{"compound": "BaCaBi2O4I2", "space_group": "Amm2, No. 38", "method": "GGA-PBEsol", "volume [Å³ per atom]": 22.8}
{"compound": "TaMo3Se7Te", "space_group": "P3m1, No. 156", "system": "under 1.5 GPa", "method": "r2SCAN+D3(BJ)", "volume [Å³ per atom]": 20.7}